triclinic Ge2SnSiO8 in P-1 by WC (remark: doubtful: it includes the strain energy of another functional's geometry) => enthalpy of mixing ΔH_mix from the P21/c end members GeSiO4 and GeSnO4 36.09 meV per atom